Calculated properties

Compound & Symmetry & Case & Method & Maximum local spin moment [μB] \\
\hline
Ni$_{2}$CoGaO$_{6}$ & R3, no. 146 & - & r²SCAN & 1.442 \\
Cd3MnTe4 & R3m & spins ferromagnetic & SCAN & 4.450 \\
Pb$_{2}$RuTaO$_{6}$ & P4/mmm, no. 123 & at p = 10 GPa & HSE06 & 0.768 \\
Sr$_{2}$FeCuO$_{4}$ & C2/m, no. 12 & at p = 3 GPa & r2SCAN+rVV10 & 2.552 \\